Computed values

At the r²SCAN level, an O atom (bonded to 2 Ga and 1 Zn; 3.59 Å from the defect) at an O vacancy holding one H (charge +1; as H on metal; the missing O was bonded to 1 In, 1 Ga and 1 Zn; nearest metals Zn at 1.8 Å, Ga at 2.2 Å, In at 2.2 Å, Ga at 3.2 Å and Zn at 3.7 Å) in a-InGaZnO4 (low density, 4.75 g/cc) (remark: not checked against measurements; a learned potential made the glass; without the cell's charged background, about 0.2 eV higher per unit of positive charge; with the core hole its sign may differ) shows an initial-state oxygen 1s core-electron binding energy minus its mean value in the film without defects of 0.46 eV and an initial-state O 1s core-level shift (CLS) from the same atom's binding energy in the pristine structure of -0.01 eV.